1. CH3CH2OH(ads) → CH2CH2OH(ads) + H(ads) on Mo(110) at an O precoverage of 10.7 nm⁻², simulation cell of 1.12 nm² in the surface plane: rev-vdW-DF2 (remark: this method missed its lab check on clean surfaces' barriers; the layer rearranges into a lower form than its reference; the layer has a lower arrangement that the search missed; the layer rearranges into a higher form than its reference, and a lower one may exist) reverse activation barrier from the separately adsorbed products 0.97 eV
2. CH3C(O)CHC(CH2)O(ads) → CH3C(O)CHCCH2(ads) + O(ads) on Si-terminated IrSi(011), axes b < a < c, at an Si precoverage of 15.3 nm⁻², simulation cell of 1.57 nm² in the surface plane: r2SCAN+rVV10//rev-vdW-DF2 (remark: the same calculation in rev-vdW-DF2 missed its lab check on clean surfaces' barriers; the surface itself rearranges; the barrier may be too high, as the path starts above the reactants' lowest state; the layer is metastable) reverse activation barrier from the separately adsorbed products 2.26 eV
3. the reaction SiH4* → SiH3* + H* on Si-terminated PtSi(011) (axes b < a < c) precovered with 17.7 Pt per nm², 1.58 nm² cell: r2SCAN+rVV10//rev-vdW-DF2 (remark: the same calculation in rev-vdW-DF2 missed its lab check on clean surfaces' barriers; a bond is so stretched that an adsorbate may be little more than its pieces; the saddle has no imaginary mode on a rigid slab) reverse activation barrier from the separately adsorbed products 2.07 eV
4. the reaction H2* → 2 H* on Ir(211) precovered with 2.2 (MeCp) per nm², 1.82 nm² cell: rev-vdW-DF2 (remark: this method missed its lab check on clean surfaces' barriers; the barrier may be too high, as the path starts above the reactants' lowest state; the saddle is mainly another motion than the bond's breaking) reverse activation barrier from the separately adsorbed products 1.52 eV, energy of the transition state relative to the gas-phase reactant 0.39 eV
5. reaction SiH4* → SiH3* + H* on Si-terminated tetragonal MoSi2(112) precovered with 3.6 (Cp) per nm², simulation cell of 1.65 nm² in the surface plane: RPBE//rev-vdW-DF2 (remark: the layer rearranges into a higher form than its reference, and a lower one may exist; the barrier may be too high, as the path starts above the reactants' lowest state; the search may have missed a lower arrangement of the layer) reverse activation barrier from the separately adsorbed products 1.21 eV
6. reaction SiH3CH3* → CH3* + SiH3* on Ru/Si-terminated CsCl-type RuSi(110) precovered with 7.2 Cl per nm², simulation cell of 0.97 nm² in the surface plane: optB88-vdW//rev-vdW-DF2 (remark: the same calculation in rev-vdW-DF2 missed its lab check on clean surfaces' barriers; the surface itself rearranges; the layer rearranges into a higher form than its reference, and a lower one may exist; the barrier may be too high, as the path starts above the reactants' lowest state) reverse activation barrier from the separately adsorbed products 1.12 eV
7. reaction Ru(dmpd)* → Ru* + dmpd* on Ru(10-15) precovered with 13.3 O per nm², 1.35 nm² cell, dmpd: 2,4-dimethylpentadienyl: rev-vdW-DF2 (remark: this method missed its lab check on clean surfaces' barriers; the layer rearranges into a higher form than its reference, and a lower one may exist; the surface itself rearranges; the search may have missed a lower arrangement of the layer; only an estimate, as no saddle converged) reverse activation barrier from the separately adsorbed products 2.23 eV
8. reaction Si3H8* → SiH3SiH2* + SiH3* on Ni-terminated δ-Ni2Si(100) (axes b < a < c) precovered with 5.7 CO per nm², simulation cell of 1.05 nm² in the surface plane: r2SCAN+rVV10//rev-vdW-DF2 (remark: the same calculation in rev-vdW-DF2 missed its lab check on clean surfaces' barriers; the layer rearranges into a higher form than its reference, and a lower one may exist; the barrier may be too high, as the path starts above the reactants' lowest state) reverse activation barrier from the separately adsorbed products 2.39 eV